Computed values

orthorhombic K2Na3SiP3 (Pnma, #62) by r2SCAN+rVV10 → electron effective mass along a 0.60 m₀, m_e* along b 0.65 m₀, electron effective mass along c 1.1 m₀
hexagonal strontium tantalum oxide (SrTa4O11) (P6322, #182) by DFT-r2SCAN → electron effective mass in the ab plane 9.9 m₀, electron effective mass along c 1.2 m₀
monoclinic (NH4)2S5 (P21/c, #14) by r2SCAN+rVV10 → electron effective mass at 14° from c* 1.2 m₀, m_e* (14° from [100]) 1.9 m₀, m_e* along b 2.0 m₀
hexagonal indium aluminum sulfide (InAlS3) (P61, #169) by DFT-r2SCAN → electron effective mass in the ab plane 0.76 m₀, electron effective mass along c 0.77 m₀
monoclinic rubidium zinc manganese chloride (RbZnMnCl5) (C2/c, #15) by r2SCAN+U+rVV10 → electron effective mass at 9° from c* 0.48 m₀, m_e* along b 0.50 m₀, m_e* (9° from [100]) 0.65 m₀
trigonal Na2U(PO4)2 (P-3, #147) by r2SCAN+U → electron effective mass in the ab plane 12 m₀
tetragonal Na5Nd4Si4O16F (I-4, #82) by DFT-r2SCAN → electron effective mass in the ab plane 0.52 m₀, electron effective mass along c 0.56 m₀
orthorhombic Rb5NbS4Cl2 (Amm2, #38) by r2SCAN+rVV10 → electron effective mass along c 1.3 m₀, m_e* along b 2.1 m₀, electron effective mass along a 5.8 m₀